When HfGeO4 (I41/a) (+1.2% biaxial strain in the (001) plane) is calculated with DFT-PBEsol, the frequency of the lowest Γ-point optical mode (negative values denote imaginary frequencies) is 137.9 cm-1, the ⟨ε∞⟩ is 4.796, the long-wavelength refractive index n∞ averaged over polarisation directions is 2.190 and the refractive index difference ne − no is -0.075.
When V₄AlSnC₂ (P6̄m2) is calculated with DFT-r2SCAN, the frequency of the lowest Γ-point optical mode (negative values denote imaginary frequencies) is 92.50 cm-1.
We ran DFT-r2SCAN on PbZn3S2Se2 (Pm) (on the lattice of HgZn3S2Se2) and found that its frequency of the lowest Γ-point optical mode (negative values denote imaginary frequencies) is 26.18 cm-1.
When Rh₂CuAl (I4/mmm) (on the lattice of Pt2CuAl) is calculated with DFT-HSE06, the frequency of the lowest Γ-point optical mode (negative values denote imaginary frequencies) is 108.9 cm-1.
When KNaSn₂Cl₆ (R3) is calculated with PET-MAD-S 1.6 (machine-learned potential), the frequency of the lowest Γ-point optical mode (negative values denote imaginary frequencies) is 44.41 cm-1.
When CaAlNi₄ (F4̄3m) (on the lattice of CaMgNi4) is calculated with PET-OMat-S (machine-learned potential), the frequency of the lowest Γ-point optical mode (negative values denote imaginary frequencies) is 111.4 cm-1.
We ran DFT-HSE06 on kesterite Cu2ZnGeS4 (I-4) and found that its frequency of the lowest Γ-point optical mode (negative values denote imaginary frequencies) is 77.01 cm-1.
When PbO (Pmn21) is calculated with rev-vdW-DF2, the frequency of the lowest Γ-point optical mode (negative values denote imaginary frequencies) is 51.49 cm-1.
When TaNi₂Ga (Fm3̄m) is calculated with HSE12s, the frequency of the lowest Γ-point optical mode (negative values denote imaginary frequencies) is 156.9 cm-1.
When La₂AgGa₃ (Cm) is calculated with DFT-PBEsol, the frequency of the lowest Γ-point optical mode (negative values denote imaginary frequencies) is 61.04 cm-1, the electron-phonon coupling parameter is 0.308 and the electronic mean free path at T = 300 K is 6.997 nm.
We ran DFT-PBEsol on FeCuN (P4/nmm) (at 8 GPa) and found that its frequency of the lowest Γ-point optical mode (negative values denote imaginary frequencies) is 63.83 cm-1.
When Al₂Se₅ (C2/m) (-3% uniaxial strain along [010]) is calculated with r2SCAN+D3(BJ), the frequency of the lowest Γ-point optical mode (negative values denote imaginary frequencies) is 22.56 cm-1.
We ran DFT-PBEsol on In₃GaP₂As₂ (Amm2) (+2.25% shear strain between [100] and [010]) and found that its frequency of the lowest Γ-point optical mode (negative values denote imaginary frequencies) is 43.53 cm-1.
When MoN₂F₄ (P1̄) (at 2 GPa) is calculated with r2SCAN+rVV10, the frequency of the lowest Γ-point optical mode (negative values denote imaginary frequencies) is 38.53 cm-1.
We ran DFT-PBEsol on ScPt₂In (P4/mmm) and found that its frequency of the lowest Γ-point optical mode (negative values denote imaginary frequencies) is 89.43 cm-1.
When Na2Zn2GeSn (P-6m2) is calculated with DFT-PBEsol, the frequency of the lowest Γ-point optical mode (negative values denote imaginary frequencies) is -47.61 cm-1.
We ran DFT-r2SCAN on GaAl₂P₂As (P3m1) (+1% uniaxial strain along [11-20]) and found that its frequency of the lowest Γ-point optical mode (negative values denote imaginary frequencies) is 73.36 cm-1, its lattice thermal conductivity (κxx + κyy + κzz)/3 at 300 K is 43.65 W/m·K, its κph(300 K) perpendicular to the c axis is 48.94 W/m·K, its κL along the c axis at 300 K is 33.09 W/m·K and its lattice thermal conductivity (κxx + κyy + κzz)/3 at 300 K with one isotope per element is 44.33 W/m·K.
We ran PET-MAD-S 1.6 (machine-learned potential) on MgCdSi₂P₄ (I4̄) (+2.4% biaxial strain in the (001) plane, other dimensions held) and found that its frequency of the lowest Γ-point optical mode (negative values denote imaginary frequencies) is 94.49 cm-1.
When Sc₃Sb₂ (R3̄m) (on the lattice of Sc3Bi2) is calculated with DFT-HSE06, the frequency of the lowest Γ-point optical mode (negative values denote imaginary frequencies) is 26.48 cm-1.
We ran AM05 on ScLa₂Ga₃ (P4/mmm) and found that its frequency of the lowest Γ-point optical mode (negative values denote imaginary frequencies) is 66.77 cm-1.
We ran DFT-HSE06 on AgCuSb (F4̄3m) (-4.5% biaxial strain in the (001) plane) and found that its frequency of the lowest Γ-point optical mode (negative values denote imaginary frequencies) is 65.13 cm-1.
When Ba₂TiSnO₆ (C2/m) (on the lattice of Ba2PbSnO6) is calculated with DFT-PBEsol (remark: doubtful: two programs disagree under PBEsol), the frequency of the lowest Γ-point optical mode (negative values denote imaginary frequencies) is 15.51 cm-1.
When Ag2GeS2Te (Cmc21) is calculated with DFT-PBEsol, the frequency of the lowest Γ-point optical mode (negative values denote imaginary frequencies) is 22.90 cm-1.
When CdHgTe₂ (P4̄m2) (at 8 GPa) is calculated with DFT (LDA), the frequency of the lowest Γ-point optical mode (negative values denote imaginary frequencies) is -27.36 cm-1.
We ran PET-OMat-S (machine-learned potential) on CaZrBi2 (R-3m) (+1.2% uniaxial strain along [1-100]) and found that its frequency of the lowest Γ-point optical mode (negative values denote imaginary frequencies) is 84.07 cm-1.
We ran DFT-PBEsol on Au₂GeS₃ (Cc) and found that its frequency of the lowest Γ-point optical mode (negative values denote imaginary frequencies) is 18.88 cm-1.
When Ag₂Ga₂GeO₆ (C2/m) (at 9 GPa) is calculated with DFT-HSE06, the frequency of the lowest Γ-point optical mode (negative values denote imaginary frequencies) is 39.55 cm-1.
We ran DFT-HSE06 on K₂Ag₂ThS₄ (C2/m) (+0.8% uniaxial strain along [100]) and found that its frequency of the lowest Γ-point optical mode (negative values denote imaginary frequencies) is 57.10 cm-1.
When MoSi₄C₅ (P3m1) is calculated with GFN1-xTB (tight binding), the frequency of the lowest Γ-point optical mode (negative values denote imaginary frequencies) is 82.57 cm-1.
We ran PET-OMat-S (machine-learned potential) on Y₂NiZnSi₂ (Pmm2) (at 2.5 GPa) and found that its frequency of the lowest Γ-point optical mode (negative values denote imaginary frequencies) is 114.4 cm-1.
We ran PET-MAD-S 1.6 (machine-learned potential) on IrCuAl₆ (P4/mmm) and found that its frequency of the lowest Γ-point optical mode (negative values denote imaginary frequencies) is 81.88 cm-1.
When RbCl2 (C2/m) is calculated with BEEF-vdW, the frequency of the lowest Γ-point optical mode (negative values denote imaginary frequencies) is 27.91 cm-1.